compound, theory, total energy change from the initial state [eV]
"C: diamond with 1 C and 3 H added, in charge state +1, structure 3a9d4b", PBEsol, -1.57